Simulation summary

amorphous Al$_2$O$_3$ film with Mo(110) top and bottom electrodes and 6.2 × 10¹⁴ cm⁻² of extra oxygen, model's only Mo atom bonded to 13 Mo in the electrode in a stack by PBEsol on r²SCAN geometries (remark: atoms' shifts narrowly missed their lab check; one small model of the interface; the stack has a lower, rebuilt form) => Mo 3d ΔBE (initial state, ref. mean line inside the electrode) 0.01 eV